compound & symmetry & functional & total magnetic moment per atom [Bohr magnetons per atom] \\
\hline
SrCaZr$_{2}$O$_{6}$ & Pmc2$_{1}$ & DFT-r2SCAN & 0.00 \\
Sr$_{2}$CoCrO$_{5}$ & Ima2 & r2SCAN+U & 0.56 \\
CrVSiN$_{4}$ & Imma & DFT-r2SCAN & 0.00 \\
AcNb$_{4}$O$_{6}$ & P4/mmm & DFT-r2SCAN & 0.00 \\
CoPd$_{3}$Al$_{6}$ & P3m1 & DFT-r2SCAN & 0.00 \\
ordered Rb$_{0.5}$K$_{1.5}$S & P-4m2 & DFT-HSE06 & 0.00 \\
Tl$_{3}$LuO$_{4}$ & P3m1 & HSE06+D3 & 0.00 \\
LaRu$_{3}$Ga$_{2}$ & P6/mmm & DFT-r2SCAN & 0.39 \\
RbMnAlF$_{6}$ & Imma & r2SCAN+U & 0.00 \\
GdPt$_{2}$Ge$_{2}$ & P4/nmm & DFT-r2SCAN & 0.00 \\
Sr2NiSbO6 & R-3 & DFT-r2SCAN & 0.10 \\
LiCr$_{2}$F$_{6}$ & P1 & DFT-r2SCAN & 0.78 \\
BaLaScO$_{4}$ & Cmcm & DFT-r2SCAN & 0.00 \\
Nb$_{2}$FeP$_{3}$ & R-3c & DFT-PBE & 0.00 \\
Ga$_{2}$TiBr$_{6}$ & P6$_{3}$mc & r2SCAN+D4 & 0.00 \\
Cs3K4AsTe2 & P63/mmc & DFT-PBE & 0.00 \\